{"formula": "SnS2(0001)/WSe2(0001) heterostructure", "xc": "r2SCAN+rVV10 with HSE06 band edges", "valence offset (film less substrate) [eV]": -1.88, "conduction offset (film less substrate) [eV]": -1.01}
{"formula": "AlInAs2(001) [zincblende (100)]/Si(100) heterostructure", "xc": "r2SCAN+rVV10 with HSE06 band edges", "valence offset (film less substrate) [eV]": -0.555, "conduction offset (film less substrate) [eV]": -0.273}